According to DFT (r2SCAN), InGaZnO4 (R3m) with W on 25% of the Ga sites (3.1×10²¹ cm⁻³) (crystal with Ga and Zn in separate layers, periodic array of neutral dopants, at the undoped r2SCAN lattice, site symmetry m, no spin-orbit coupling) (remark: not checked against measurements; another form is close in energy, and other methods may prefer it; its carriers are neither clearly free nor bound) has a mean energy of the lowest majority-spin W d level in the conduction band (above the valence band edge) of 2.37 eV, a bottom of the lowest majority-spin W d level in the conduction band (above the valence band edge) of 1.94 eV, a top of the lowest majority-spin W d level in the conduction band (above the valence band edge) of 2.51 eV, a lowest majority-spin W d-level occupancy in the CB of 100 % and a share on W of the lowest majority-spin W d level in the conduction band of 68 %.